## gas-phase dissociative ionization e⁻ + AlHMe2 → AlMe2 + H⁺ + 2 e⁻
PBE0-D3(BJ)//ωB97X-D3(BJ) results
remark: not checked against measurements
thermochemical threshold energy at 0 K: 17.04 eV

## the gas-phase ion-pair formation e⁻ + Mg(allyl)2 → Mg(allyl)⁺ + allyl⁻ + e⁻
B2GP-PLYP-D3(BJ)//ωB97X-D3(BJ) results
remark: not checked against measurements
thermochemical threshold energy at 0 K: 8.37 eV

## InBr<sub>3</sub>⁻ formation by DEA to InBr<sub>3</sub>·THF with loss of THF in the gas phase, thf: tetrahydrofuran
r2SCAN-D4//ωB97X-D3(BJ) results
remark: not checked against measurements
thermochemical threshold energy at 0 K: -1.45 eV

## H-loss channel forming SiBr<sub>2</sub>I⁻ in DEA to gaseous SiHBr<sub>2</sub>I
ωB97M-V//ωB97X-D3(BJ) results
remark: not checked against measurements
thermochemical threshold energy at 0 K: 0.42 eV